Calculated properties

the reaction SiCl3N(CH3)2* → SiCl2N(CH3)2* + Cl* on Si-terminated Mo5Si3(110) by rev-vdW-DF2 (remark: the saddle is mainly another motion than the bond's breaking) => length of the breaking Si-Cl bond in the transition state 2.15 Å, magnitude of the imaginary vibrational wavenumber at the saddle point, slab kept rigid 96 cm^-1, transition-state net Bader charge of the adsorbate -0.13 e, ZPE correction to the forward barrier -0.01 eV
chlorine loss from adsorbed SiCl3I (SiCl3I* → SiCl2I* + Cl*) on the Si/Ti-terminated C54-TiSi2(131) slab with bulk axes a < b < c by rev-vdW-DF2 (remark: it probably has a faster way to split; further bonds break past the saddle) => length of the breaking Si-Cl bond in the transition state 2.72 Å, magnitude of the imaginary vibrational wavenumber at the saddle point, slab kept rigid 13 cm^-1, transition-state net Bader charge of the adsorbate -1.03 e, ZPE correction to the forward barrier -0.01 eV
reaction SiH3Cl* → SiH3* + Cl* on Si-terminated CoSi2(111) precovered with 2.7 Me-amd per nm², 1.49 nm² cell, Me-amd: N,N'-dimethylacetamidinate by rev-vdW-DF2 (remark: the layer has a lower arrangement that the search missed; the saddle is mainly another motion than the bond's breaking) => length of the breaking Si-Cl bond in the transition state 3.16 Å, magnitude of the imaginary vibrational wavenumber at the saddle point, slab kept rigid 73 cm^-1, transition-state net Bader charge of the adsorbate -0.66 e, ZPE correction to the forward barrier -0.02 eV
cleavage of Si2Cl6* into SiCl2SiCl3* + Cl* on a NiSi2(111) slab terminated by Si and pre-covered by 5.2 CH2CHCH2 per nm², 1.15 nm² cell by rev-vdW-DF2 (remark: the layer has a lower arrangement that the search missed; the surface itself rearranges; the search may have missed a lower arrangement of the layer; the barrier may be too low, as DFT didn't follow the whole path) => length of the breaking Si-Cl bond in the transition state 2.62 Å, magnitude of the imaginary vibrational wavenumber at the saddle point, slab kept rigid 120 cm^-1, transition-state net Bader charge of the adsorbate -0.69 e, ZPE correction to the forward barrier -0.04 eV